Calculated properties

Q: What does PET-OMat-S (machine-learned potential) give for Mg2CdHgZn2Te6 (space group P2) (+2.4% biaxial strain in the (001) plane)?
A: The energy relative to the unstrained cell is 7.843 meV/atom and the mean in-plane stress, positive in tension is 1.678 GPa.